When Ti-doped orthorhombic Pbcn HfO2 with 6.25% of cation sites doped (epitaxially strained to the (111) plane of the polar phase at +1% biaxial strain, in its own lowest-energy orientation, single Hf30Ti2O64 SQS) is calculated with PBEsol (remark: not checked against measurements), the shortest edge of the pseudocubic cell is 4.966 Å, the middle edge of the pseudocubic cell is 5.134 Å and the longest edge of the pseudocubic cell is 5.494 Å.

When the antipolar Pbca phase of HfO2 with 12.5% Sn substitution on the cation sublattice (cell and ions relaxed to zero stress, single Hf28Sn4O64 SQS cell) is calculated with LDA (remark: not checked against measurements), the shortest edge of the pseudocubic cell is 4.952 Å, the middle edge of the pseudocubic cell is 5.005 Å and the longest edge of the pseudocubic cell is 5.175 Å.

When the tetragonal (P42/nmc) phase of ZrO2 doped with La on 18.8% of cation sites, with 4.69% of the O sites vacant for charge compensation (cell and ions relaxed to zero stress, single Zr26La6O61 SQS cell) is calculated with r²SCAN (remark: not checked against measurements; the tetragonal cell is distorted, and is tetragonal only on average; nearer to cubic than to tetragonal), the shortest edge of the pseudocubic cell is 5.212 Å, the middle edge of the pseudocubic cell is 5.223 Å and the longest edge of the pseudocubic cell is 5.249 Å.

We ran HSE06 on m-ZrO2 (P21/c) with 12.5 cat.% Ge clustered on adjacent cation sites (Zr28Ge4O64 supercell, cell shape and volume relaxed to zero stress) (remark: not checked against measurements) and found that its shortest edge of the pseudocubic cell is 5.073 Å, its middle edge of the pseudocubic cell is 5.111 Å and its longest edge of the pseudocubic cell is 5.366 Å.

When vacancy-compensated Cr-doped Hf0.5Zr0.5O2 (monoclinic, P21/c) with 6.25% Cr on cation sites and 1.56% vacancies on O sites (cell and ions relaxed to zero stress, single Hf15Zr15Cr2O63 SQS cell) is calculated with LDA (remark: not checked against measurements), the shortest edge of the pseudocubic cell is 5.062 Å, the middle edge of the pseudocubic cell is 5.127 Å and the longest edge of the pseudocubic cell is 5.238 Å.

When non-polar orthorhombic (Pbcn) HfO2 with Ca on 6.25% of the cation sites and Mo on 6.25% of the cation sites (stress-free, one quasi-random Hf28Ca2Mo2O64 cell) is calculated with PBEsol (remark: not checked against measurements), the shortest edge of the pseudocubic cell is 4.913 Å, the middle edge of the pseudocubic cell is 5.203 Å and the longest edge of the pseudocubic cell is 5.724 Å.

We ran LDA on Si-substituted Pca2₁ ZrO2, 6.25% of cation sites (epitaxially strained to the (001) plane of the polar phase at -1% biaxial strain, in its own lowest-energy orientation, single Zr30Si2O64 SQS) (remark: not checked against measurements) and found that its shortest edge of the pseudocubic cell is 4.954 Å, its middle edge of the pseudocubic cell is 5.044 Å and its longest edge of the pseudocubic cell is 5.184 Å.

When monoclinic ZrO2, space group P21/c, with Ti substituted on 6.25% of the cation sublattice (cell and ions relaxed to zero stress, single Zr30Ti2O64 SQS cell) is calculated with HSE06 (remark: not checked against measurements), the shortest edge of the pseudocubic cell is 5.131 Å, the middle edge of the pseudocubic cell is 5.174 Å and the longest edge of the pseudocubic cell is 5.317 Å.

When Hf0.5Zr0.5O2:Ga (Pca2₁, 6.25% cation-site substitution, 1.56% of O sites vacant for charge balance) (epitaxially strained to the (111) plane of the polar phase at -1% biaxial strain, in its own lowest-energy orientation, single Hf15Zr15Ga2O63 SQS) is calculated with r²SCAN (remark: not checked against measurements), the shortest edge of the pseudocubic cell is 5.027 Å, the middle edge of the pseudocubic cell is 5.055 Å and the longest edge of the pseudocubic cell is 5.242 Å.

We ran r2SCAN+rVV10 on tetragonal (P42/nmc) ZrO2 with N on 3.12% of the anion sites and compensating vacancies on 1.56% of the O sites (clamped to the polar phase's (001) plane at -2% biaxial strain, in its own lowest orientation, Zr32O61N2 cell) (remark: not checked against measurements) and found that its shortest edge of the pseudocubic cell is 4.963 Å, its middle edge of the pseudocubic cell is 5.161 Å and its longest edge of the pseudocubic cell is 5.201 Å.

We ran r2SCAN+rVV10 on antipolar orthorhombic (Pbca) HfO2 with Mn on 6.25% of the cation sites and compensating vacancies on 3.12% of the O sites (stress-free, one quasi-random Hf30Mn2O62 cell) (remark: not checked against measurements) and found that its shortest edge of the pseudocubic cell is 4.982 Å, its middle edge of the pseudocubic cell is 5.071 Å and its longest edge of the pseudocubic cell is 5.216 Å.

When Sc:ZrO2, monoclinic P21/c, with Sc on 6.25% of cation sites, compensating V_O on 1.56% and uncompensated V_O on 3.12% of O sites (cell and ions relaxed to zero stress, single Zr30Sc2O61 SQS cell) is calculated with LDA (remark: not checked against measurements), the shortest edge of the pseudocubic cell is 5.091 Å, the middle edge of the pseudocubic cell is 5.156 Å and the longest edge of the pseudocubic cell is 5.240 Å.

We ran PBEsol on the antipolar Pbca phase of HfO2 with 6.25% Ce substitution on the cation sublattice (epitaxially strained to the (001) plane of the polar phase at +2% biaxial strain, in its own lowest-energy orientation, single Hf30Ce2O64 SQS) (remark: not checked against measurements) and found that its shortest edge of the pseudocubic cell is 4.943 Å, its middle edge of the pseudocubic cell is 5.146 Å and its longest edge of the pseudocubic cell is 5.352 Å.

We ran r2SCAN+rVV10 on the tetragonal (P42/nmc) phase of ZrO2 doped with Ca on 3.12% of cation sites, with 1.56% of the O sites vacant for charge compensation (epitaxially strained to the (111) plane of the polar phase at -3% biaxial strain, in its own lowest-energy orientation, single Zr31CaO63 SQS) (remark: not checked against measurements; the tetragonal cell is distorted, and is tetragonal only on average) and found that its shortest edge of the pseudocubic cell is 5.114 Å, its middle edge of the pseudocubic cell is 5.139 Å and its longest edge of the pseudocubic cell is 5.259 Å.

We ran LDA on antipolar orthorhombic (Pbca) ZrO2 with Ca on 9.38% of the cation sites and compensating vacancies on 4.69% of the O sites (stress-free, one quasi-random Zr29Ca3O61 cell) (remark: not checked against measurements) and found that its shortest edge of the pseudocubic cell is 5.039 Å, its middle edge of the pseudocubic cell is 5.095 Å and its longest edge of the pseudocubic cell is 5.157 Å.

When the tetragonal (P42/nmc) phase of HfO2 doped with Al on 6.25% of cation sites, with 1.56% of the O sites vacant for charge compensation (cell and ions relaxed to zero stress, single Hf30Al2O63 SQS cell) is calculated with HSE06 (remark: not checked against measurements; the tetragonal cell is distorted, and is tetragonal only on average), the shortest edge of the pseudocubic cell is 5.061 Å, the middle edge of the pseudocubic cell is 5.062 Å and the longest edge of the pseudocubic cell is 5.180 Å.

We ran PBEsol on antipolar orthorhombic Pbca ZrO2 with a gadolinium cation fraction of 6.25% and a compensating oxygen-vacancy concentration of 1.56% of O sites (epitaxially strained to the (001) plane of the polar phase at +2% biaxial strain, in its own lowest-energy orientation, single Zr30Gd2O63 SQS) (remark: not checked against measurements) and found that its shortest edge of the pseudocubic cell is 4.965 Å, its middle edge of the pseudocubic cell is 5.178 Å and its longest edge of the pseudocubic cell is 5.368 Å.

When monoclinic (P21/c) HfO2 with Y on 3.12% of the cation sites and F on 1.56% of the anion sites (stress-free, one quasi-random Hf31YO63F cell) is calculated with r²SCAN (remark: not checked against measurements), the shortest edge of the pseudocubic cell is 5.127 Å, the middle edge of the pseudocubic cell is 5.188 Å and the longest edge of the pseudocubic cell is 5.305 Å.

When the tetragonal (P42/nmc) phase of Hf0.75Zr0.25O2 doped with Sr on 3.12% of cation sites, with 1.56% of the O sites vacant for charge compensation (cell and ions relaxed to zero stress, single Hf23Zr8SrO63 SQS cell) is calculated with PBEsol (remark: not checked against measurements; the tetragonal cell is distorted, and is tetragonal only on average), the shortest edge of the pseudocubic cell is 5.089 Å, the middle edge of the pseudocubic cell is 5.098 Å and the longest edge of the pseudocubic cell is 5.127 Å.

We ran PBEsol on monoclinic (P21/c) HfO2 (clamped to the polar phase's (101) plane at +1% biaxial strain, in its own lowest orientation) (remark: not checked against measurements; the monoclinic phase is strongly distorted) and found that its shortest edge of the pseudocubic cell is 5.068 Å, its middle edge of the pseudocubic cell is 5.121 Å and its longest edge of the pseudocubic cell is 5.529 Å.

We ran LDA on vacancy-compensated Yb-doped Hf0.5Zr0.5O2 (monoclinic, P21/c) with 12.5% Yb on cation sites and 3.12% vacancies on O sites (cell and ions relaxed to zero stress, single Hf14Zr14Yb4O62 SQS cell) (remark: not checked against measurements) and found that its shortest edge of the pseudocubic cell is 5.120 Å, its middle edge of the pseudocubic cell is 5.160 Å and its longest edge of the pseudocubic cell is 5.267 Å.

We ran PBEsol on the antipolar Pbca phase of ZrO2 with 9.38% Ti substitution on the cation sublattice (cell and ions relaxed to zero stress, single Zr29Ti3O64 SQS cell) (remark: not checked against measurements) and found that its shortest edge of the pseudocubic cell is 4.990 Å, its middle edge of the pseudocubic cell is 5.048 Å and its longest edge of the pseudocubic cell is 5.222 Å.

When t-phase (P42/nmc) ZrO2 with Gd and Sc dopants on 6.25% and 6.25% of the cation sites and compensating vacancies on 3.12% of the O sublattice (cell and ions relaxed to zero stress, single Zr28Gd2Sc2O62 SQS cell) is calculated with r2SCAN+rVV10 (remark: not checked against measurements), the shortest edge of the pseudocubic cell is 5.109 Å, the middle edge of the pseudocubic cell is 5.122 Å and the longest edge of the pseudocubic cell is 5.144 Å.

We ran LDA on tetragonal (P42/nmc) Hf0.5Zr0.5O2 with Sn on 6.25% of the cation sites (clamped to the polar phase's (001) plane at -2% biaxial strain, in its own lowest orientation, one quasi-random Hf15Zr15Sn2O64 cell) (remark: not checked against measurements) and found that its shortest edge of the pseudocubic cell is 4.896 Å, its middle edge of the pseudocubic cell is 5.097 Å and its longest edge of the pseudocubic cell is 5.143 Å.

We ran r2SCAN+rVV10 on vacancy-compensated Al-doped HfO2 (monoclinic, P21/c) with 12.5% Al on cation sites and 3.12% vacancies on O sites (epitaxially strained to the (001) plane of the polar phase at 0% biaxial strain, in its own lowest-energy orientation, single Hf28Al4O62 SQS) (remark: not checked against measurements) and found that its shortest edge of the pseudocubic cell is 4.973 Å, its middle edge of the pseudocubic cell is 5.169 Å and its longest edge of the pseudocubic cell is 5.248 Å.

When antipolar orthorhombic Pbca HfO2 with a barium cation fraction of 3.12% and a compensating oxygen-vacancy concentration of 1.56% of O sites (epitaxially strained to the (001) plane of the polar phase at -3% biaxial strain, in its own lowest-energy orientation, single Hf31BaO63 SQS) is calculated with PBEsol (remark: not checked against measurements), the shortest edge of the pseudocubic cell is 4.870 Å, the middle edge of the pseudocubic cell is 5.091 Å and the longest edge of the pseudocubic cell is 5.288 Å.

When t-phase (P42/nmc) ZrO2 with Al and Ge dopants on 12.5% and 6.25% of the cation sites and compensating vacancies on 3.12% of the O sublattice (cell and ions relaxed to zero stress, single Zr26Al4Ge2O62 SQS cell) is calculated with PBEsol (remark: not checked against measurements; the tetragonal cell is distorted, and is tetragonal only on average), the shortest edge of the pseudocubic cell is 5.028 Å, the middle edge of the pseudocubic cell is 5.038 Å and the longest edge of the pseudocubic cell is 5.165 Å.

When non-polar orthorhombic (Pbcn) HfO2 with Sb on 18.8% of the cation sites and compensating vacancies on 4.69% of the O sites (stress-free, one quasi-random Hf26Sb6O61 cell) is calculated with r2SCAN+rVV10 (remark: not checked against measurements), the shortest edge of the pseudocubic cell is 4.984 Å, the middle edge of the pseudocubic cell is 5.198 Å and the longest edge of the pseudocubic cell is 5.589 Å.

When non-polar orthorhombic (Pbcn) Hf0.5Zr0.5O2 with Sc on 12.5% of the cation sites and Nb on 12.5% of the cation sites (stress-free, one quasi-random Hf12Zr12Sc4Nb4O64 cell) is calculated with r²SCAN (remark: not checked against measurements), the shortest edge of the pseudocubic cell is 4.909 Å, the middle edge of the pseudocubic cell is 5.207 Å and the longest edge of the pseudocubic cell is 5.728 Å.

We ran r2SCAN+rVV10 on monoclinic (P21/c) ZrO2 with Ga on 6.25% of the cation sites and compensating vacancies on 1.56% of the O sites (stress-free, one quasi-random Zr30Ga2O63 cell) (remark: not checked against measurements) and found that its shortest edge of the pseudocubic cell is 5.138 Å, its middle edge of the pseudocubic cell is 5.183 Å and its longest edge of the pseudocubic cell is 5.318 Å.

When the tetragonal polymorph (P42/nmc) of HfO2 alloyed with cerium on 12.5% of the metal sites with the solute atoms clustered next to one another (Hf28Ce4O64 supercell, cell shape and volume relaxed to zero stress) is calculated with r2SCAN+rVV10 (remark: the tetragonal cell is distorted, and is tetragonal only on average), the shortest edge of the pseudocubic cell is 5.103 Å, the middle edge of the pseudocubic cell is 5.103 Å and the longest edge of the pseudocubic cell is 5.236 Å.

We ran PBEsol on the antipolar Pbca phase of ZrO2 with 6.25% Ge substitution on the cation sublattice (epitaxially strained to the (111) plane of the polar phase at +2% biaxial strain, in its own lowest-energy orientation, single Zr30Ge2O64 SQS) (remark: not checked against measurements) and found that its shortest edge of the pseudocubic cell is 5.067 Å, its middle edge of the pseudocubic cell is 5.087 Å and its longest edge of the pseudocubic cell is 5.279 Å.